compound & space group & theory & density [g/cm3] & E$_{compound}$ − E$_{competing}$ phases [meV per atom] & cohesive energy per atom [eV per atom] & density of states at the Fermi level [per eV per atom] \\
\hline
trigonal GaSiSb & No. 143 & r2SCAN+rVV10 & 4.71 & 56 & 3.63 & 0.03 \\
hexagonal Ru$_{3}$Tc & No. 194 & r²SCAN & 12.21 & -20 & 6.36 & 0.73 \\